Computed values

We ran r²SCAN + T-matrix and Boltzmann transport on N on C's site in 4H-SiC (space group P63mc) (4H polytype, hexagonal (h) C site, charge +1, no free-carrier scattering, averaged over directions) (remark: this method missed its lab check on dopants that give free carriers; the defect's scattering is probably a little low) and found that its kL (300 K, defect conc. 1e17 cm⁻³) is 429 W/mK, its kL (300 K, defect conc. 1e18 cm⁻³) is 429 W/mK, its κL at 300 K with 1 × 10¹⁹ defects/cm³ is 427 W/mK, its κph (T = 300 K, N_def = 1 × 10²⁰ cm⁻³) is 413 W/mK and its lattice thermal conductivity at 300 K for a defect concentration of 1 × 10²¹ cm⁻³ is 337 W/mK. When a C atom (bonded to 2 H, C and Sb; one of 3 alike) of gaseous triethylantimony (SbEt3) (molecule in vacuo) is calculated with HSE06 ΔSCF on r²SCAN+rVV10 geometries (remark: its lab check passed, but lacked some of these elements), the vacuum-referenced C 1s core-level binding energy calibrated against one experimental peak is 289.71 eV and the EB(C 1s) − EB(C 1s of C bonded to 4 H in gas-phase CH₄) is -1.13 eV. When substitutional Pd on the Mg site (PdMg) in MgO (most favourable atomic arrangement for each defect charge) is calculated with DD-r²SCAN (remark: the supercell may bias an open shell's anisotropy; not checked against measurements), the lowest principal elastic dipole moment at charge +1 and EF = Ev (positive sign: defect expands the lattice) is 1.6 eV, the median eigenvalue of Pij for q = +1 and EF = Ev (positive = lattice expansion) is 1.6 eV and the largest principal value of the elastic dipole tensor in charge state +1 with the Fermi level at the VBM (positive for lattice expansion) is 7.9 eV. We ran r²SCAN+rVV10 on the reaction O-H* + B(OEt)3 → O-B(OEt)2* + EtOH (first ligand exchange) on α-cristobalite SiO2(101) with 4.9 single silanols per nm² (1.63 nm² cell) and found that its d(H–O) at the TS (bond formed) is 1.11 Å, its d(B–O) at the TS (bond formed) is 1.59 Å, its d(O–H) at the TS (bond cleaved) is 1.31 Å, its d(B–O) at the TS (bond cleaved) is 1.54 Å and its lower bound on the TS imaginary frequency is 548 cm⁻¹. When a defect pair of a lattice vacancy and a F interstitial (Vac_Si–Fᵢ) in Si (charge +1, Cs symmetry, local vibrational mode: the only one, mainly a stretch of Si-F) is calculated with RPBE at r²SCAN's lattice (remark: the structure may be metastable in r2SCAN), the harmonic vibrational frequency (64-site supercell, single k-point) is 643 cm⁻¹. We ran HSE06 on r²SCAN geometries on an O atom (neighbours Ga at 1.80 Å (which has 4 O), Zn at 1.91 Å (4 O), Zn at 2.00 Å (4 O); 2.57 Å from the defect) at interstitial H (charge 0; as H on metal; nearest metals Zn at 1.7 Å, Zn at 1.7 Å, Ga at 2.5 Å, Zn at 2.9 Å and In at 3.4 Å) in amorphous In-Ga-Zn oxide (In:Ga:Zn = 1:3:6) (remark: a learned potential made the glass; the structure isn't a minimum in HSE06; this form is never the stable one in HSE06) and found that its local s spin magnetization inside the PAW sphere is 0.002 electrons and its on-site p spin magnetisation within the PAW radius is 0.078 electrons. We ran DFT (r2SCAN) on the N_O defect in amorphous InGaZnO₄ with a low mass density of 5.53 g cm⁻³ (O site with Ga–O = 1.88 Å and Zn–O = 1.96, 2.03, 2.12 Å before defect formation) (remark: a learned potential made the glass; not checked against measurements, and a related check on crystals missed; a single hole may be bound too weakly; one site in one model; includes a lasting rearrangement of the glass) and found that its correlation energy U is -0.45 eV. We ran DFT (r2SCAN) on Ir_i in amorphous TiSi (relaxation started from the biggest holes in the network, averaged over sites) (remark: not checked against measurements; a learned potential made the glass) and found that its insertion energy relative to bulk Ir is -1.49 eV. We ran scalar-relativistic CCSD(T) on an isolated pair of neutral Cs and Ta atoms (lowest electronic state found, relative to the separate atoms) (remark: not checked against measurements; lacks spin-orbit coupling, which matters here; less sure, as one determinant describes the pair poorly) and found that its interatomic potential at 2 Å is 6.260 eV and its interatomic potential at 2.2 Å is 2.736 eV. When a surface Ru atom (bonded to H and 9 Ru, and to Si of the adsorbate; 1.1 Å below the adsorbate-free surface's top heavy atom) beside reacted SiHCl3 (split into Cl2Si (on O and Ru), H (on Ru) and Cl (on Ru)) on Ru(0001) slab with an ordered (2×2) overlayer of O adatoms in threefold hcp positions (¼ monolayer) (adsorption density 0.99 nm⁻²) is calculated with r²SCAN ΔSCF on r²SCAN+rVV10 geometries (remark: its lab check passed, but had no case like this; other products may be lower), the Ru 3d5/2 BE (vs. EF, one-point calibration to experiment) is 279.75 eV, the ruthenium 3d5/2 core-electron binding energy shift (ΔCEBE) from the same level in the substrate is -0.25 eV, the Ru 3d5/2 XPS shift due to initial-state effects, measured from the substrate's own peak is -0.31 eV and the screening component of the substrate-referenced ruthenium 3d5/2 binding-energy shift is 0.06 eV. When interstitial C in monoclinic ZrO2 (space group P21/c) (charge +3, spin 1/2, about C1 symmetry, nucleus: C with 3 O at 1.35 to 1.39 Å and 3 Zr at 2.65 to 2.76 Å, part of the defect and with the most spin) is calculated with r²SCAN on HSE06 geometries (remark: this charge is never the stable one), the atomic spin population (Voronoi partitioning) is 0.589 electrons. When the band of the symmetric C-H stretch of CH3 bonded to Si (3 modes per cell) at the reacting site after the step O-H* + SiMe3Cl → O-SiMe3* + HCl on hydroxylated α-Al2O3(0001), with 15.3 bridging OH per nm² (1.4 nm² cell) is calculated with DFT (PBEsol) (remark: not checked against measurements; the product may have lower forms; rough, from few k-points), the IR band intensity per simulation cell (sum over both field directions parallel to the surface) is 24 km/mol. We ran transition-state theory with Eckart tunneling on PW6B95-D3(BJ)//ωB97X-D3(BJ) on the gas-phase reaction MoOCl₄ + N₂H₄ → MoO(NH₂NH)Cl₃ + HCl (remark: the same calculation in ωB97M-V missed its lab check on rates; overstated, as the saddle lies below the reactants) and found that its log10 rate constant (cm3 molecule-1 s-1, 100 °C, high-P limit) is -11.5, its log10 rate constant (cm3 molecule-1 s-1, 200 °C, high-P limit) is -12.2, its log10 rate constant (cm3 molecule-1 s-1, 300 °C, high-P limit) is -12.6 and its log10 rate constant (cm3 molecule-1 s-1, 400 °C, high-P limit) is -12.9. When Ca-doped antipolar orthorhombic Pbca Hf₀.₅Zr₀.₅O₂ with 3.12% Ca on the cation sites and 1.56% charge-compensating O vacancies on the O sites (coherent with the (111) plane of the polar phase at -1% biaxial strain, in its own most stable orientation, one SQS supercell (Zr₁₆Hf₁₅CaO₆₃)) is calculated with r²SCAN+rVV10, the volume per cation is 33.21 Å^3 and the σ∥ (mean in-plane stress, tensile positive) is -2.8 GPa. We ran PBE0-D3(BJ) on the gas-phase reaction Si(SH)4 → Si(SH)3 + SH (remark: not checked against measurements) and found that its bond dissociation enthalpy at 298 K is 353.0 kJ mol⁻¹ and its ΔrS(298 K, 1 bar) is 164 J/(mol K). When substitutional S on the Sb site (SSb) in AlSb is calculated with hybrid DFT (HSE06) (remark: spin-orbit coupling matters here, and is left out; this method missed its lab check), the E(0/1+) - E_VBM is 1.50 eV and the E_CBM - E(0/1+) is 0.26 eV. When AlSb (zinc-blende, F-43m) is measured, the defect level below the conduction band is 146.5 meV (single crystal, for S, 10 K, donor, substitutional on Sb site; optical transition plus effective-mass 2P± binding energy, infrared absorption). We ran transition-state theory on ωB97M-V//PBE0-D3(BJ) on the gas-phase reaction Zn(OtBu)2 → Zn(OH)(OtBu) + Me2C=CH2 (remark: not checked against measurements) and found that its log10 k_uni (s⁻¹) in the high-pressure limit at 200 °C is -13.6, its log10 k_uni (s⁻¹) in the high-pressure limit at 300 °C is -8.7 and its log10 k_uni (s⁻¹) in the high-pressure limit at 400 °C is -5.3. We ran r²SCAN on r²SCAN+rVV10 geometries on a Mo atom (bonded to 5 Cl, and to 3 Cu of the surface) of intact adsorbed MoCl5 on bare Cu(111) surface (adsorption density 1.14 nm⁻²) (remark: may include a change of magnetic state) and found that its Mo Bader charge (core-hole state, incl. hole charge) is 1.21 e, its Mo atomic spin moment (core-hole state) is -1.87 μB and its Bader electron gain ΔN of the adsorbate in response to core ionization (overestimates the transferred charge) is 1.05. When gaseous Zn(dmae) (name: (2-dimethylaminoethoxo)zinc) is calculated with ωB97X-D3(BJ), the stockholder (Hirshfeld) charge on Zn is 0.23 e, the Hirshfeld charge on the 2-dimethylaminoethoxo ligand is -0.23 e, the Hirshfeld atomic spin population of zinc is 0.84 and the Hirshfeld spin population on the 2-dimethylaminoethoxo ligand is 0.16. We ran r²SCAN+rVV10 on the ligand transfer F* + GeCl4 → Cl* + GeFCl3, which hands Cl to a top Zr atom (originally bonded to 6 F) on β-ZrF4(100) (1.54 nm² cell) and found that its Bader charge of the reacting Zr atom at the transition state is 2.87 e, its Bader charge of the reacting F atom at the transition state is -0.74 e, its Bader charge of the reacting Ge atom at the transition state is 2.03 e and its Bader charge of the reacting Cl atom at the transition state is -0.54 e. We ran DFT (r2SCAN) on wurtzite GaN with 33.3% Mg and 16.7% Ta on the cation sublattice (σ = 0, single SQS configuration, Ga₂₄Mg₁₆Ta₈N₄₈) (remark: the same calculation in r2SCAN+rVV10 missed its lab check) and found that its optical dielectric constant normal to the c-axis is 5.50 and its electronic contribution-only relative permittivity ε∞,33, 3 ∥ c is 5.78. We ran HISS on F on O's site in amorphous In-Ga-Zn oxide (In:Ga:Zn = 2:1:1) (at an O site originally bonded to Ga at 1.87 Å, In at 2.05 Å, In at 2.14 Å, Fermi level at the conduction band minimum, against ½F2 and ½O2) (remark: a learned potential made the glass; not checked against measurements; one site in one model; includes a lasting rearrangement of the glass) and found that its formation energy in charge state -1 is 0.26 eV. We ran DFT (r2SCAN) on a suspended (100)-oriented film, 1.86 nm in thickness, of NiAl (space group No. 221) (13 atomic planes, both outermost planes Al, [010] transport at 300 K, from projections onto atom-centered spheres) and found that its relative contribution of atomic layer 7 from the top (aluminum) to the ballistic conductance is 1.5 %. When the gas-phase reaction Hf(nBu)Cl3 → HfCl3 + nBu is calculated with PBE0-D3(BJ), the Hf-L bond length in the reactant (L = leaving ligand, bound through C) is 2.161 Å, the Σ(Wiberg-Mayer bond orders) to the leaving ligand is 0.91, the relaxed force constant of the breaking bond is 216 N/m, the q_Bader(leaving ligand) in the reactant is -0.46 e and the unrelaxed electronic dissociation energy is 357 kJ mol⁻¹. When an O vacancy with added H near the interface of amorphous Al2O3 on amorphous SiO2 (1.2 Å into the amorphous Al2O3 from interface 1) is calculated with hybrid DFT (HSE06) (remark: one site in one model; a nearby site is lower; a lower state of another sort isn't counted; includes a wider rearrangement of the stack; a lower structure may be missing; the passivant doesn't stay bonded at the defect; its depth differs with its charge; not checked against measurements), the binding energy with respect to atomic H (positive = exothermic binding), q = +2 → +2 is 0.61 eV. When solid In(iPr-amd)2Cl (crystal of discrete molecules packed in C2/c, 2 f.u. in the primitive cell) is calculated with r²SCAN+rVV10//rev-vdW-DF2 (remark: the same calculation in rev-vdW-DF2 missed its lab check on differences between like compounds), the static sublimation energy without vibrational contributions is 149.4 kJ mol⁻¹ and the sublimation enthalpy ΔH_sub at 298 K is 145.9 kJ mol⁻¹. When gaseous SbH2(SiMe3) (name: dihydrido(trimethylsilyl)antimony) is calculated with binary-encounter-Bethe (BEB) theory on Hartree-Fock orbitals with an ωB97M-V threshold (remark: not checked against measurements), the peak value of the total electron ionisation cross-section Q_ion is 17.6 Å² and the peak position of the electron-impact ionization cross section is 64 eV. When Al-substituted m-phase HfO₂ (P21/c) with an Al cation fraction of 18.8% and a compensating O-vacancy fraction of 4.69% (σ = 0, single SQS configuration, Hf₂₆Al₆O₆₁) is calculated with hybrid DFT (HSE06), the mean static dielectric constant at fixed strain is 16.2, the smallest principal value of εr^S (static) is 14.6, the ε2^S (static, ε1^S ≤ ε2^S ≤ ε3^S, principal values) is 16.8 and the ε_max^S (static, largest principal value) is 17.1. When CCC* → C2* + C* on Si-terminated TaSi₂(101̄2) is calculated with rev-vdW-DF2, the breaking C–C bond length in the transition state is 2.12 Å, the ν‡ (magnitude of the imaginary frequency, fixed slab) is 255 cm⁻¹, the net atomic Bader charges summed over the adsorbate in the transition state is -3.64 e and the E_ZPE(TS) − E_ZPE(IS) is -0.05 eV. We ran a mean-field microkinetic model on optB88-vdW//rev-vdW-DF2 (worse than guessing on published processes) on Mo thermal ALD on Mo(110) with a Mo(toluene)2–O₂ pulse sequence (doses: 10 Pa for 2 s then 100 Pa for 10 s, with 5 s purges) (remark: this model missed its lab check; depends on steps whose barriers are unknown; the model has no sink for the precursor's carbon, so any that stays limits growth; saturation is unsure, as dense layers rebuild the surface; self-limited growth) and found that its net Mo atom uptake per ALD cycle at 400 °C is 1.7 atoms/nm². When the gas-phase dissociation NiCl2(NHMe2)⁻ → NiCl(NHMe2) + Cl⁻ is calculated with ωB97M-V//ωB97X-D3(BJ) (remark: not checked against measurements), the ΔE_diss(0 K) is 1.70 eV. When a W vacancy in a stack of monoclinic HfO2(010) between W(110) electrodes with 5.6 more O per nm² (electrode plane in contact with the oxide, interface 1, first shell of 1 O + 10 W, defect coverage 9.4×10¹³ cm⁻²) is calculated with DFT (r2SCAN) (remark: one site in one model), the minimum W–W separation across the vacancy is 2.61 Å.